First-principles data

According to r2SCAN+SOC, Al<sub>5</sub>Sb<sub>3</sub>Se<sub>3</sub> (Pmm2) has a direction-averaged hole mass m<sub>h</sub> (harmonic mean) of 0.282 m_0.

At the r2SCAN+rVV10 level, PtTeBr<sub>2</sub> (P2<sub>1</sub>/m) shows a direction-averaged hole mass m<sub>h</sub> (harmonic mean) of 1.627 m_0.

According to MN15-L, Rb2SrOsO6 (Fm-3m) (remark: doubtful) has a direction-averaged hole mass m<sub>h</sub> (harmonic mean) of 2.845 m_0.

According to r2SCAN+rVV10, CoKS<sub>2</sub> (R3m) has a direction-averaged hole mass m<sub>h</sub> (harmonic mean) of 2.451 m_0.

At the DFT (r2SCAN) level, Cs2AlF5 (P4/mmm) shows a direction-averaged hole mass m<sub>h</sub> (harmonic mean) of 4.171 m_0.

At the r2SCAN+D3(BJ) level, Ga2AlB2N5 (Cm) (remark: doubtful) shows a direction-averaged hole mass m<sub>h</sub> (harmonic mean) of 0.811 m_0.

At the DFT (PBEsol) level, Al<sub>2</sub>ScRb<sub>3</sub>Sb<sub>3</sub>H<sub>3</sub> (R3) (remark: doubtful) shows a direction-averaged hole mass m<sub>h</sub> (harmonic mean) of 1.068 m_0.

At the DFT (r2SCAN) level, Sr2ZrSnO6 (C2/m) (remark: doubtful) shows a direction-averaged hole mass m<sub>h</sub> (harmonic mean) of 2.080 m_0.

According to r2SCAN-L, LaLuS2F2 (C2/m) has a direction-averaged hole mass m<sub>h</sub> (harmonic mean) of 0.604 m_0.

According to DFT (PBEsol), AuCa<sub>2</sub>N (R-3m) (remark: doubtful: two programs disagree under PBEsol) has a direction-averaged hole mass m<sub>h</sub> (harmonic mean) of 2.071 m_0.

According to DFT (r2SCAN), CdCsP (P-6m2) has a direction-averaged hole mass m<sub>h</sub> (harmonic mean) of 0.213 m_0.

At the SCAN level, Ga<sub>2</sub>B<sub>3</sub>P<sub>5</sub> (Imm2) shows a direction-averaged hole mass m<sub>h</sub> (harmonic mean) of 0.351 m_0.

According to HISS, InScCu<sub>2</sub>S<sub>3</sub>Te (P1) has a direction-averaged hole mass m<sub>h</sub> (harmonic mean) of 0.881 m_0.

According to DFT (PBEsol), ZnHfN2 (I-42d) (remark: doubtful) has a direction-averaged hole mass m<sub>h</sub> (harmonic mean) of 1.370 m_0.

According to DFT (PBEsol), VCu<sub>3</sub>S<sub>2</sub>Te<sub>2</sub> (Cmm2) has a direction-averaged hole mass m<sub>h</sub> (harmonic mean) of 0.400 m_0.

At the DFT (r2SCAN) level, Sn3PtS3Se5 (P3m1) shows a direction-averaged hole mass m<sub>h</sub> (harmonic mean) of 1.169 m_0.

According to DFT (PBEsol), RhZrAs (F-43m) has a direction-averaged hole mass m<sub>h</sub> (harmonic mean) of 0.366 m_0, an arithmetic mean of the Voigt and Reuss shear moduli of 63.07 GPa, a Hill-averaged Young's modulus of 167.6 GPa, a C<sub>11</sub> of 229.3 GPa and a C<sub>12</sub> of 129.8 GPa.

At the DFT (PBEsol) level, AlGaBaTe<sub>4</sub> (P4/nbm) shows a direction-averaged hole mass m<sub>h</sub> (harmonic mean) of 0.290 m_0, an arithmetic mean of the Voigt and Reuss shear moduli of 14.20 GPa, a Hill-averaged Young's modulus of 35.78 GPa, a C<sub>11</sub> of 38.33 GPa and a C<sub>12</sub> of 15.67 GPa.

According to DFT (PBEsol), ScLiK<sub>2</sub>I<sub>3</sub>Br<sub>3</sub> (Cm) (remark: doubtful) has a direction-averaged hole mass m<sub>h</sub> (harmonic mean) of 1.226 m_0.

At the DFT (r2SCAN) level, Sn<sub>3</sub>HgPb<sub>2</sub>Se<sub>6</sub> (C2/m) (remark: doubtful: the gap is so narrow that the bands may be inverted) shows a direction-averaged hole mass m<sub>h</sub> (harmonic mean) of 0.335 m_0.

At the HISS level, HfMnBr<sub>6</sub> (R-3) (remark: doubtful) shows a direction-averaged hole mass m<sub>h</sub> (harmonic mean) of 1.055 m_0.

At the DFT (r2SCAN) level, K<sub>6</sub>OPo<sub>2</sub> (P-3m1) shows a direction-averaged hole mass m<sub>h</sub> (harmonic mean) of 0.948 m_0.

According to DFT-LDA, Ba2SrSc4O9 (R-3m) has a direction-averaged hole mass m<sub>h</sub> (harmonic mean) of 1.152 m_0.

According to DFT (PBEsol), AgRhGeS4 (Imma) has a direction-averaged hole mass m<sub>h</sub> (harmonic mean) of 0.602 m_0, an arithmetic mean of the Voigt and Reuss shear moduli of 39.73 GPa, a Hill-averaged Young's modulus of 105.3 GPa, a Voigt-Reuss-Hill Poisson ratio ν<sub>VRH</sub> of 0.325 and a polycrystalline longitudinal sound velocity of 5.362 km s⁻¹.